First-principles data

At the r2SCAN + dilute-defect thermodynamics level, Al6Re in Cmcm (0.2 at.% Re-rich) (remark: this method missed its lab check on diffusion in compounds) shows an effective activation energy at 300 °C of diffusion by the Al vacancy, formation plus migration (along a) of 1.78 eV and an effective activation energy at 300 °C of diffusion by the Al interstitial, formation plus migration (along a) of 2.22 eV.

At the RPBE//r2SCAN+rVV10 level, the ligand transfer O* + COF2 → O-COF* + F*, which hands F to a top Y atom (originally bonded to 5 O) on bare bixbyite Y2O3(111) surface (1.94 nm^2 surface supercell) (remark: not checked against measurements; a higher saddle may lie on the way; the saddle covers only a later part of the step; the saddle covers only part of the step) shows a reverse barrier of 1.28 eV.

At the RPBE level, a single Sb adatom at a close-packed step on vicinal V(110) (remark: not checked against measurements; the program warned about an electronic state) shows an adsorption energy at the step's foot, from the free atom (negative if bound) of -4.562 eV.

At the ωB97X-D3(BJ) level, gaseous triplet RuH3(NH2)(PF3)3 (remark: a species has a lower, rearranged form; a species is a high-lying triplet, not what would really form) shows a dipole moment of 3.08 D.

According to one-shot HSE06 on r2SCAN+rVV10 orbitals and geometries, a free-standing (100) slab of polar orthorhombic (Pca21) Hf0.5Zr0.5O2 with 6 cation layers (c as polar axis, alternating Hf and Zr planes, 1×2 cell, no passivation, 2 Lu for Hf with 1 O vacancy per cell of 51 Å², dopants in the top cation layer at the face lower in vacuum level before doping) (remark: not checked against measurements; the doped film is only metastable; the k-mesh can miss a band edge; 4f levels left out) has an ionisation energy (face with the higher vacuum level before doping) of 8.36 eV, an ionisation energy (face with the lower vacuum level before doping) of 7.49 eV, an electron affinity (face with the higher vacuum level before doping) of 3.61 eV, an electron affinity (face with the lower vacuum level before doping) of 2.74 eV and a calculated band gap (counting any surface states) of 4.8 eV.

According to transition-state theory on ωB97M-V//r2SCAN+rVV10, the ligand transfer F* + NbCl5 → Cl* + NbFCl4, which hands Cl to a top Al atom (originally bonded to 6 F) on α-AlF3(01-12) at its sixfold site (1.92 nm² cell) (remark: r2SCAN+rVV10 missed its lab check on barriers; a higher saddle may lie on the way; a lower path may exist; the products lie above the transition state) has a log10 of the rate constant of crossing the barrier in s⁻¹ (from the adsorbed state, 150 °C) of -1.6, a log10 of the rate constant of crossing the barrier in s⁻¹ (from the adsorbed state, 250 °C) of 1.2 and a log10 of the rate constant of crossing the barrier in s⁻¹ (from the adsorbed state, 350 °C) of 3.1.

At the PBE0-D3(BJ)//ωB97X-D3(BJ) level, an intermediate of the gas-phase ligand exchange Co(Me-amd)2 + AlH3 → CoH(Me-amd) + AlH2(Me-amd) (quartet, with both the old and the new bonds; Me-amd: N,N'-dimethylacetamidinate) (remark: not checked against measurements) shows an enthalpy at 298 K relative to the separated reactants of -224.3 kJ/mol.

According to PBE0-D3(BJ)//ωB97X-D3(BJ), the ligand redistribution MoO2Br2(g) + TiCl4(g) → MoO2BrCl(g) + TiBrCl3(g) (remark: not checked against measurements; a lower saddle may exist) has a transition-state enthalpy at 298 K (relative to the separated reactants, singlet path, step 2 of 2) of 24.1 kJ/mol.

At the r2SCAN+rVV10 on rescaled r2SCAN geometries level, S trapped at a vacancy of Al in PtAl2 in Fm-3m (remark: not checked against measurements; the lowest interstitial has a host atom off its site, which may take a high barrier to reach; in the undisturbed crystal it would dissolve less, bind to vacancies much more strongly and perhaps move faster) shows a log10 of the vacancies per host atom needed to trap half of the S (100 °C) of -9.5, a log10 of the vacancies per host atom needed to trap half of the S (400 °C) of -5.1 and a log10 of the vacancies per host atom needed to trap half of the S (800 °C) of -3.1.

According to HSE06 ΔSCF on r2SCAN geometries, an In atom (neighbours O at 2.04, 2.07, 2.11 and 2.21 Å; H at 1.85 Å; nearest metal Ga at 3.16 Å; 1.85 Å from the defect) at an O vacancy holding two H (charge 0; as two H on metals; the missing O was bonded to 1 In and 2 Ga; nearest metals Ga at 2.0 Å, In at 2.1 Å, Ga at 2.5 Å, In at 3.0 Å and Ga at 3.4 Å) in amorphous In-Ga-Zn oxide (In:Ga:Zn = 2:3:1) (remark: not checked against measurements; a learned potential made the glass) has a core-level In 3d binding-energy shift (relative to its element's mean in the defect-free film) of -0.15 eV.

At the r2SCAN+rVV10 on rev-vdW-DF2 geometries level, an ordered monolayer of the thiol C6H6S (R-SH → RS* + H*, R = phenyl, H* on a surface anion) on bare tetragonal SrTiO3(001), TiO2-ended (Γ = 2.2 molecules nm⁻², 2/cell) (remark: not checked against measurements) shows a reaction energy per molecule (from the uncoated surface and the gas, negative if favourable) of -1.89 eV.

At the r²SCAN level, a complex of aluminum replacing indium and nitrogen replacing oxygen (AlIn–NO) in c-In2O3 (defect charge 0, C1 point symmetry) shows a bond length N-Al (at the defect) of 2.006 Å, a mean distance from Al to 5 O neighbours (for the defect's Al) of 1.988 Å and a net spin moment of 1 μB.

At the r²SCAN level, an O atom (bonded to 3 In and 1 Zn; 2.85 Å from the defect) at an O vacancy (charge +2; the missing O was bonded to 1 In, 1 Ga and 1 Zn; nearest metals In at 2.2 Å, Ga at 2.5 Å, Zn at 2.7 Å, Zn at 2.7 Å and In at 3.5 Å) in amorphous In-Ga-Zn oxide (In:Ga:Zn = 3:2:1) (remark: not checked against measurements; a learned potential made the glass; without the cell's charged background, about 0.2 eV higher per unit of positive charge; with the core hole its sign may differ) shows an initial-state O 1s binding-energy shift (relative to its element's mean in the defect-free film) of -0.11 eV and an initial-state O 1s binding-energy shift (relative to the same atom without the defect) of 0.21 eV.

According to LAK ΔSCF on r2SCAN geometries, a hydroxyl's O at interstitial H (charge -1; with two electrons trapped on metals) in amorphous oxide with a metal composition of In:Ga:Zn = 1:3:2 (remark: a learned potential made the glass; some sites may ionize in a larger cell; some sites include a lasting rearrangement of the glass; most sites are probably less stable than at charge +1) has a scatter (1σ) of the core-level O 1s binding-energy shift (over 33 sites) of 0.49 eV.

According to DD-r2SCAN, interstitial zirconium (Zr_{i}) diffusion in cubic BAs (path: the lowest for long-range travel, charge 0) (remark: not checked against measurements) has a migration barrier of 2.24 eV, a migration volume (positive if pressure raises the barrier) of 8.4 Å³, a slope of the migration barrier with tensile biaxial strain in the (001) plane (minimum over orientations) of -182 meV/%, a slope of the migration barrier with tensile biaxial strain in the (001) plane (maximum over orientations) of -26 meV/%, a slope of the migration barrier with tensile strain under uniaxial stress along [110] (minimum over orientations) of -192 meV/% and a slope of the migration barrier with tensile strain under uniaxial stress along [110] (maximum over orientations) of 13 meV/%.

At the HSE06 level, Y on Al's site next to interstitial H in alpha-Al2O3 in R-3c (charge 0, spin 1/2, about C1 symmetry, nucleus: O with 4 Al at 1.87 to 2.01 Å and 1 H at 2.01 Å, 2.01 Å from the atom with the most spin) (remark: this charge is never the stable one) shows an isotropic ¹⁷O hyperfine coupling a of -43.2 MHz, an axial ¹⁷O hyperfine coupling b (A∥ = a + 2b) of -10.0 MHz, a quadrupole coupling eQVzz/h of ¹⁷O of 2.13 MHz, a field-gradient asymmetry η of 0.45, a net spin on the atom (in its Voronoi cell) of 0.055 electrons and a net s spin on the atom (in its PAW sphere) of 0.005 electrons.

According to ωB97X-D3(BJ), the ligand redistribution BBr3(g) + SiCl4(g) → BBr2Cl(g) + SiBrCl3(g) has a B-Cl distance (new bond in the first product) of 1.73 Å, a B-Cl Mayer bond order (new bond in the first product) of 1.36, a Hirshfeld charge on the B in the first product of 0.11 e, a Si-Br distance (new bond in the second product) of 2.18 Å, a Si-Br Mayer bond order (new bond in the second product) of 1.25 and a Hirshfeld charge on the Si in the second product of 0.32 e.

At the optB88-vdW//rev-vdW-DF2 level, the reaction Ti(N(CH3)2)2Cl2* → Ti(N(CH3)2)Cl2* + N(CH3)2* on Si-terminated C54-TiSi2(111) precovered with 5.1 I per nm² (cell cross-section 1.36 nm^2) (remark: the same calculation in rev-vdW-DF2 missed its lab check on clean surfaces' barriers; the surface itself rearranges; only an estimate, as no saddle converged) shows an activation barrier from the adsorbed reactant of 0.91 eV.

According to binary-encounter-Bethe (BEB) theory on G0W0 levels//ωB97X-D3(BJ), gaseous ZrCp(OH)2 (name: (cyclopentadienyl)dihydroxozirconium) (remark: not checked against measurements) has a total electron-impact ionization cross section at 50 eV of 20.7 Å², a total electron-impact ionization cross section at 70 eV of 21.8 Å², a total electron-impact ionization cross section at 100 eV of 21.2 Å², a total electron-impact ionization cross section at 200 eV of 16.9 Å², a total electron-impact ionization cross section at 500 eV of 10.0 Å² and a total electron-impact ionization cross section at 1000 eV of 6.09 Å².

At the HSE06 level, a complex of a lattice vacancy and a hydrogen interstitial defect (V_{Ge}–H_{i}) in Ge (at the measured lattice, charge -2, spin 1/2, about Cs symmetry, nucleus: Ge with 4 Ge at 2.46 to 2.52 Å, 4.47 Å from the atom with the most spin, mean of 2 alike) (remark: probably depends on the cell's size; sensitive to the k-mesh; the isotropic part lacks core polarization) shows an isotropic ⁷³Ge hyperfine coupling a of -5.85 MHz and an axial ⁷³Ge hyperfine coupling b (A∥ = a + 2b) of -0.80 MHz.

At the r²SCAN level, Co in Fm-3m (under uniaxial tension along [111], all other stress components relaxed) shows a true tensile stress (at 1% tensile strain) of 4.05 GPa, a true tensile stress (at 2.5% tensile strain) of 9.61 GPa, a true tensile stress (at 5% tensile strain) of 17.5 GPa, a true tensile stress (at 7.5% tensile strain) of 24.2 GPa and a true tensile stress (at 10% tensile strain) of 29.7 GPa.

At the rev-vdW-DF2 level, a single Pt_Al defect 2.9 Å beneath the Al-terminated NiAl(100) surface (remark: this method missed its lab check on pure metals) shows a segregation energy (from the like site 5.7 Å deep, negative if this site is favored) of -0.60 eV.

At the r2SCAN on PBEsol geometries level, vacancies created by randomly removing Al atoms in Zr3Al in Pm-3m (23% of Al sites, equivalent to 5.8 per 100 total lattice sites) shows a density of states at the Fermi level of 0.76 states/(eV atom).

At the HSE06 level, substitutional Zn on an Al site near the amorphous Al2O3/amorphous In3GaZn2O8 interface (4.8 Å into the amorphous Al2O3 from interface 2, at a site bonded to 5 O, Fermi level at the VBM of amorphous In3GaZn2O8, against hcp Zn and fcc Al) (remark: one site in one model; a hybrid's energy for a metal is a doubtful reference; not checked against measurements) shows a formation energy (charge -1) of 6.75 eV.